Hf₄GaSnN₂ [P6̄m2], Zr_{Hf} (site 2 of 2), 1 in 16 / optPBE-vdW (remark: doubtful) / electronic DOS in a window of about ±0.4 eV centered on the Fermi energy 0.377 states/eV per atom
Pt2BiTe3 [P-3m1], Sb substituting for Bi, 1 in 6 / HISS / electronic DOS in a window of about ±0.4 eV centered on the Fermi energy 0.278 states/eV per atom
WGeSi [P4mm] / r2SCAN+D3(BJ)-ATM / electronic DOS in a window of about ±0.4 eV centered on the Fermi energy 0.157 states/eV per atom
Mg₁₄InBi [P6̄m2], Heᵢ (q = 0), 48-atom cell / HSEsol / electronic DOS in a window of about ±0.4 eV centered on the Fermi energy 0.348 states/eV per atom
Fe₃Co₃Pt₂Ni₂ [Pm], Ir_{Pt} (14-fold site), 1 in 6 / HSE06 (remark: doubtful: the cells may be in different spin or electronic states, so their differences needn't come from the stated change) / electronic DOS in a window of about ±0.4 eV centered on the Fermi energy 0.309 states/eV per atom / electron spin polarization in an energy window around EF -37.43 % / cell spin magnetic moment 53.52 Bohr magnetons / largest single-site spin moment (m_max) 3.318 Bohr magnetons
Y₄SbBi₃ [P2/c], Se_{Bi} (site 3 of 3), 1 in 12 / PBEsol (remark: doubtful) / electronic DOS in a window of about ±0.4 eV centered on the Fermi energy 0.201 states/eV per atom
TiRu₃O₈ [P2/m], V_{Ru} (q = 0) (site 1 of 2), 48-atom cell / HSE06 / electronic DOS in a window of about ±0.4 eV centered on the Fermi energy 0.262 states/eV per atom
Mg2PdGa8 [P4/mmm], neutral Ga interstitial, 33-atom cell / HSE06 / electronic DOS in a window of about ±0.4 eV centered on the Fermi energy 0.307 states/eV per atom